* YMn₂Si (R3m), neutral manganese vacancy (site 1 of 2), 32-site supercell, all Δμ = 0 relative to the elemental phases: PET-OMat-S (machine-learned potential) defect formation energy 1.36 eV